DFT results

crystal & space group & system & experimental value & method & remark & result \\
\hline
cubic perovskite BaMoO3 & Pm-3m & at 15 GPa & - & DFT-PBE & - & lowest zone-centre optic mode frequency (negative when imaginary) 155.1 cm^-1 \\
ScTaMo2 & P2/m & -2% biaxial strain in the (001) plane & - & DFT-PBE & - & cell volume per atom 17.2 Å³/atom \\
In2Ga2P3Sb & Cm & - & - & DFT-PBEsol & doubtful: it includes the strain energy of another functional's geometry & formation energy per atom -0.18 eV atom⁻¹ \\
RbTlF4 & P4/mbm & - & - & DFT (LDA) & - & direction-averaged hole mass mh (harmonic mean) 1.139 m_0 \\
Zr3TiSiAl3 & Pm & - & - & PET-OMat-S (machine-learned potential) & without LO-TO splitting & highest phonon wavenumber at q = 0 (without LO–TO splitting) 331 cm^-1 \\
Hf2ZrNbO8 & P-4m2 & under biaxial strain of -1.2% in the (001) plane & - & DFT-PBEsol & - & ΔE vs. the undeformed cell 6.294 meV atom⁻¹; direction-averaged in-plane stress σip (positive for tension) -7.571 GPa \\
rock salt LiCl & Fm-3m & - & a = 5.14 Å (cubic, 298 K, asymmetric X-ray film method), density = 2.068 g/cm³ (rock-salt, 298 K) & DFT-r2SCAN & - & lattice parameter a 5.091 angstrom; volumetric mass density 2.134 g/cm^3; mean distance to the closest neighbouring atom 2.546 angstrom \\
CdMnTe2 & P-3m1 & - & - & DFT-PBEsol & - & cell volume per atom 25.2 Å³/atom \\